First-principles data

r²SCAN predicts that polar orthorhombic (Pca21) Hf0.5Zr0.5O2 with Ce on 12.5% of the cation sites ((111) film at 0% biaxial strain, one quasi-random Hf14Zr14Ce4O64 cell, single domain, axis 1 the long one and 3 along the polarization as counted from fluorite) (remark: not checked against measurements) has a d$_{33}$,f along the film normal of -2.86 pm/V.
r2SCAN+rVV10 predicts that Pca21-phase ZrO$_2$ doped with 6.25% La and 3.12% Ge (cation-site basis) and containing 1.56% compensating O vacancies (O-site basis) (no applied stress, random alloy modelled by one Zr$_{29}$La$_2$GeO$_{63}$ SQS, single-domain, axis convention: 1 the longest axis, 3 parallel to P on the fluorite-referenced branch) (remark: not checked against measurements) has a clamped-film piezoelectric coefficient d33,f along c of -3.01 pm/V.
r²SCAN predicts that wurtzite-type AlN with lutetium substituted on 8.33% of the cation sites ((0001) film, +3% epitaxial strain, one Al$_{44}$Lu$_4$N$_{48}$ SQS supercell, single-domain state) (remark: the same calculation in r2SCAN+rVV10 missed its lab check) has a d$_{33}$,f along the film normal of 9.09 pm/V.
DFT-LDA predicts that polar orthorhombic (Pca21) ZrO2 with Ga on 6.25% of the cation sites and compensating vacancies on 1.56% of the O sites ((001) film at +1% biaxial strain, one quasi-random Zr30Ga2O63 cell, single domain, axis 1 the long one and 3 along the polarization as counted from fluorite) (remark: not checked against measurements) has a d$_{33}$,f along the film normal of -4.71 pm/V.
r²SCAN predicts that polar orthorhombic Hf$_{0.5}$Zr$_{0.5}$O$_2$ (space group 29) with cation-site Ba at 6.25% and compensating O vacancies on 3.12% of the O sublattice ((111) thin film under -2% epitaxial strain, equal biaxial, one Hf$_{15}$Zr$_{15}$Ba$_2$O$_{62}$ SQS supercell, single-domain, Cartesian 1 along the longest lattice vector of the polar cell, 3 along +P with fluorite as the zero of polarization) (remark: not checked against measurements) has a d$_{33}$,f along the film normal of -11.79 pm/V.
GGA-PBEsol gives wurtzite GaN with Gd on 33.3% of the cation sites ((0001) film at +3% biaxial strain, one quasi-random Ga32Gd16N48 cell, single domain) (remark: the same calculation in r2SCAN+rVV10 missed its lab check) a d$_{33}$,f along the film normal of 11.06 pm/V.
DFT-LDA predicts that polar orthorhombic HfO$_2$ (space group 29) with cation-site Mg at 3.12% and compensating O vacancies on 1.56% of the O sublattice ((001) thin film under 0% epitaxial strain, equal biaxial, one Hf$_{31}$MgO$_{63}$ SQS supercell, single-domain, Cartesian 1 along the longest lattice vector of the polar cell, 3 along +P with fluorite as the zero of polarization) (remark: not checked against measurements) has a d$_{33}$,f along the film normal of -3.32 pm/V.
GGA-PBEsol predicts that wurtzite Al0.67Sc0.33N with Y on 16.7% of the cation sites ((0001) film at -2% biaxial strain, one quasi-random Al24Sc16Y8N48 cell, single domain) (remark: the same calculation in r2SCAN+rVV10 missed its lab check) has a d$_{33}$,f along the film normal of 14.06 pm/V.
r2SCAN+rVV10 predicts that polar orthorhombic HfO$_2$ (space group 29) with cation-site Y at 12.5% and compensating O vacancies on 3.12% of the O sublattice ((111) thin film under 0% epitaxial strain, equal biaxial, one Hf$_{28}$Y$_4$O$_{62}$ SQS supercell, single-domain, Cartesian 1 along the longest lattice vector of the polar cell, 3 along +P with fluorite as the zero of polarization) (remark: not checked against measurements) has a d$_{33}$,f along the film normal of -0.38 pm/V.
GGA-PBEsol predicts that polar orthorhombic HfO$_2$ (space group 29) with cation-site Mg at 6.25% and compensating O vacancies on 3.12% of the O sublattice ((111) thin film under 0% epitaxial strain, equal biaxial, one Hf$_{30}$Mg$_2$O$_{62}$ SQS supercell, single-domain, Cartesian 1 along the longest lattice vector of the polar cell, 3 along +P with fluorite as the zero of polarization) (remark: not checked against measurements) has a d$_{33}$,f along the film normal of -0.79 pm/V.
GGA-PBEsol gives polar orthorhombic ZrO$_2$ (space group 29) with cation-site Mg at 3.12% and compensating O vacancies on 1.56% of the O sublattice ((111) thin film under 0% epitaxial strain, equal biaxial, one Zr$_{31}$MgO$_{63}$ SQS supercell, single-domain, Cartesian 1 along the longest lattice vector of the polar cell, 3 along +P with fluorite as the zero of polarization) (remark: not checked against measurements) a d$_{33}$,f along the film normal of -1.88 pm/V.
GGA-PBEsol gives Ca-Si co-doped wurtzite AlN with 16.7% Ca and 16.7% Si on the cation sites ((0001) film, +1% epitaxial strain, one Al$_{32}$Ca$_8$Si$_8$N$_{48}$ SQS supercell, single-domain state) (remark: the same calculation in r2SCAN+rVV10 missed its lab check) a d$_{33}$,f along the film normal of 5.38 pm/V.